At the MS1 level, Hf substituting for Ca (site 2 of 3) in Sr3Ca5 (space group Cmmm) (1 in 20) (remark: doubtful: it includes the strain energy of another functional's geometry) shows a substitution energy of 2.75 eV.